First-principles data

According to r2SCAN+rVV10, a-HfO2–Al2O3 (97.4 mol% HfO2, 2.6 mol% Al2O3) (remark: a learned potential made the glass) has an electronic dielectric constant εel of 4.30 and a static dielectric constant ε0 of 19.2.
At the r2SCAN+rVV10 level, a-ZnO–SnO2–MgO (58 mol% ZnO, 24 mol% SnO2, 18 mol% MgO) (remark: a learned potential made the glass) shows an electronic dielectric constant εel of 4.04 and a static dielectric constant ε0 of 13.8.
At the r2SCAN+rVV10 level, a-HfO2–MgO–ZrO2 (50 mol% HfO2, 28 mol% MgO, 22 mol% ZrO2) (remark: a learned potential made the glass) shows an electronic dielectric constant εel of 4.13 and a static dielectric constant ε0 of 19.5.
At the r2SCAN+rVV10 level, amorphous Si50Y32Al18 oxide (remark: a learned potential made the glass) shows an electronic dielectric constant εel of 2.83 and a static dielectric constant ε0 of 9.07.
At the r2SCAN+rVV10 level, a-Si0.66La0.34O1.45N0.26 (remark: a learned potential made the glass) shows an electronic dielectric constant εel of 3.22 and a static dielectric constant ε0 of 12.5.
At the r2SCAN+rVV10 level, a-Y2O3–SiO2 (41.8 mol% Y2O3, 58.2 mol% SiO2) (remark: a learned potential made the glass) shows an electronic dielectric constant εel of 3.26 and a static dielectric constant ε0 of 12.6.
According to r2SCAN+rVV10, a-Al2O3–BaO–SiO2–SrO (37 mol% Al2O3, 34.2 mol% BaO, 21.9 mol% SiO2, 6.8 mol% SrO) (remark: a learned potential made the glass) has an electronic dielectric constant εel of 2.80 and a static dielectric constant ε0 of 10.2.
According to r2SCAN+rVV10, a-SnO2–ZnO–HfO2 (62 mol% SnO2, 24 mol% ZnO, 14 mol% HfO2) (remark: a learned potential made the glass) has an electronic dielectric constant εel of 4.27 and a static dielectric constant ε0 of 16.4.
At the r2SCAN+rVV10 level, a-Al0.68Mg0.23B0.09O1.21N0.12 (remark: a learned potential made the glass) shows an electronic dielectric constant εel of 2.86 and a static dielectric constant ε0 of 8.60.
At the r2SCAN+rVV10 level, a-ZrO2–La2O3 (82.4 mol% ZrO2, 17.6 mol% La2O3) (remark: a learned potential made the glass) shows an electronic dielectric constant εel of 4.51 and a static dielectric constant ε0 of 26.5.
At the r2SCAN+rVV10 level, a-Ge39Se53S8 (at.%) (remark: a learned potential made the glass) shows an electronic dielectric constant εel of 7.52 and a static dielectric constant ε0 of 14.0.
According to r2SCAN+rVV10, a-La2O3–HfO2 (57.5 mol% La2O3, 42.5 mol% HfO2) (remark: a learned potential made the glass) has an electronic dielectric constant εel of 4.23 and a static dielectric constant ε0 of 24.0.
According to r2SCAN+rVV10, a-Ta2O5–TiO2 (77 mol% Ta2O5, 23 mol% TiO2) (remark: a learned potential made the glass) has an electronic dielectric constant εel of 4.44 and a static dielectric constant ε0 of 23.5.
According to r2SCAN+rVV10, a-Si0.1B0.2N0.3H0.4 (mass density 1.727 g cm⁻³) (remark: a learned potential made the glass) has an electronic dielectric constant εel of 3.16 and a static dielectric constant ε0 of 4.88.
At the r2SCAN+rVV10 level, a-B2O3–Na2O (65 mol% B2O3, 35 mol% Na2O) (remark: a learned potential made the glass) shows an electronic dielectric constant εel of 2.27 and a static dielectric constant ε0 of 6.01.
At the r2SCAN+rVV10 level, amorphous Zr63Si23Ba14 oxide (remark: a learned potential made the glass) shows an electronic dielectric constant εel of 3.83 and a static dielectric constant ε0 of 16.2.
According to r2SCAN+rVV10, a-Al0.51Si0.49O0.93N0.54 (remark: a learned potential made the glass) has an electronic dielectric constant εel of 3.15 and a static dielectric constant ε0 of 7.84.
According to r2SCAN+rVV10, a-Si0.72Al0.28O0.73N0.76 (remark: a learned potential made the glass) has an electronic dielectric constant εel of 3.29 and a static dielectric constant ε0 of 7.33.
According to r2SCAN+rVV10, amorphous Al66Nb27Hf7 oxide (remark: a learned potential made the glass) has an electronic dielectric constant εel of 3.69 and a static dielectric constant ε0 of 15.3.
At the r2SCAN+rVV10 level, a-Al2O3–HfO2 (72.4 mol% Al2O3, 27.6 mol% HfO2) (remark: a learned potential made the glass) shows an electronic dielectric constant εel of 3.05 and a static dielectric constant ε0 of 9.84.
At the r2SCAN+rVV10 level, a-ZrO2–MgO (57 mol% ZrO2, 43 mol% MgO) (remark: a learned potential made the glass) shows an electronic dielectric constant εel of 3.99 and a static dielectric constant ε0 of 19.1.
According to r2SCAN+rVV10, a-La2O3–TiO2 (33.3 mol% La2O3, 66.7 mol% TiO2) (remark: a learned potential made the glass) has an electronic dielectric constant εel of 4.54 and a static dielectric constant ε0 of 24.5.
At the r2SCAN+rVV10 level, amorphous In55Ga21Sn14W10 oxide (remark: a learned potential made the glass) shows an electronic dielectric constant εel of 4.27 and a static dielectric constant ε0 of 18.3.
According to r2SCAN+rVV10, amorphous Al76Hf24 oxide (remark: a learned potential made the glass) has an electronic dielectric constant εel of 3.22 and a static dielectric constant ε0 of 10.8.
At the r2SCAN+rVV10 level, a-Nb2O5–La2O3 (78 mol% Nb2O5, 22 mol% La2O3) (remark: a learned potential made the glass) shows an electronic dielectric constant εel of 4.56 and a static dielectric constant ε0 of 23.8.
According to r2SCAN+rVV10, a-SiO2–Al2O3–P2O5 (78 mol% SiO2, 15.2 mol% Al2O3, 6.7 mol% P2O5) (remark: a learned potential made the glass) has an electronic dielectric constant εel of 2.19 and a static dielectric constant ε0 of 4.29.
At the r2SCAN+rVV10 level, a-Ga29Ge13Se58 (at.%) (remark: a learned potential made the glass) shows an electronic dielectric constant εel of 7.33 and a static dielectric constant ε0 of 12.2.
At the r2SCAN+rVV10 level, amorphous Zn53Hf17Sn16In14 oxide (remark: a learned potential made the glass) shows an electronic dielectric constant εel of 4.28 and a static dielectric constant ε0 of 16.7.
According to r2SCAN+rVV10, amorphous Hf85Si15 oxynitride with 42% N (remark: a learned potential made the glass) has an electronic dielectric constant εel of 5.30 and a static dielectric constant ε0 of 21.3.
At the r2SCAN+rVV10 level, a-HfO2–La2O3 (75 mol% HfO2, 25 mol% La2O3) (remark: a learned potential made the glass) shows an electronic dielectric constant εel of 4.27 and a static dielectric constant ε0 of 21.8.
At the r2SCAN+rVV10 level, amorphous Hf60Sc30Al10 oxynitride with 31% N (remark: a learned potential made the glass) shows an electronic dielectric constant εel of 5.10 and a static dielectric constant ε0 of 21.7.
According to r2SCAN+rVV10, amorphous Sn50Ge30Zn20 oxide (remark: a learned potential made the glass) has an electronic dielectric constant εel of 3.97 and a static dielectric constant ε0 of 13.3.